a-HfO₂ slab with 6.7 surface OH per nm², reaction O-H* + Hf(NMe2)4 → O-Hf(NMe2)3* + HNMe2 (Hf(NMe2)4 = tetrakis(dimethylamido)hafnium) at a full inhibitor layer of 1,2-ethanedithiol (bound by ethanedithiol + OH* → C2H5S2* + H2O; 3.3 per nm²), A = 1.19 nm², P = 10 Pa | transition-state theory on HSE06-D3(BJ)//r²SCAN+rVV10 (remark: not checked against measurements; a surface atom is drawn up, over an unknown barrier; from a constrained structure, not a true saddle; one patch of a glass that a learned potential made; with estimated vibrations) | log₁₀ of the net reaction rate per surface site (s⁻¹) at 150 °C, side reactions ignored -14.9 | log₁₀ of the net reaction rate per surface site (s⁻¹) at 250 °C, side reactions ignored -13.1 | log₁₀ of the net reaction rate per surface site (s⁻¹) at 350 °C, side reactions ignored -11.8